Calculated properties

trigonal ScAlTeO6 (P-31c, No. 163), cerium incorporated on the scandium sublattice, at the defect's most favorable μ limit by r²SCAN with HSE06 band edges -> formation energy with the Fermi level at midgap 0.59 eV
monoclinic BaPd2S4 (barium palladium sulfide) (P21/m, No. 11), interstitial hydrogen atom by r²SCAN with HSE06 band edges (remark: further charges may be stable) -> trap level Et − Ev (-/+) 1.27 eV, trap depth Ec − Et (-/+) 0.52 eV
tetragonal Ca4GeP4 (P42/nmc, No. 137), antimony incorporated on the germanium sublattice, at the defect's most favorable μ limit by r²SCAN with HSE06 band edges (remark: further charges may be stable) -> formation energy with the Fermi level at midgap 1.62 eV
Gd1.5Sc0.5O3 (Ia-3, No. 206), random-alloy phase by hybrid DFT (HSE06) -> calculated electronic band gap 5.30 eV
tetragonal Hf2Cd intermetallic (I4/mmm, No. 139), (001) slab, Hf-terminated, with Hf beneath by DFT (r2SCAN) -> WF 4.15 eV
orthorhombic CaAl4S7 (calcium aluminum sulfide) (Pmn21, No. 31), lithium incorporated on the calcium sublattice, at the defect's most favorable μ limit by r²SCAN with HSE06 band edges -> E_f(q = +1, EF = E_VBM) 0.65 eV, E_f(q = 0, EF = E_VBM) 0.73 eV, E_f(q = -1, EF = E_VBM) 1.98 eV
tetragonal rutile tin dioxide, fluorine incorporated on the oxygen sublattice adjacent to gallium incorporated on the tin sublattice by DFT (r2SCAN) -> association energy (positive means attraction) for F_O[+] + Ga_Sn[-] → (F_O–Ga_Sn)[0] 0.79 eV
orthorhombic ordered MgSe0.8S0.2 (Immm, No. 71), bromine incorporated on the selenium sublattice, on the 4j site with fractional coordinates 0.5, 0, 0.3 by r²SCAN with HSE06 band edges -> trap level Et − Ev (0/+) 2.68 eV, trap depth Ec − Et (0/+) 0.01 eV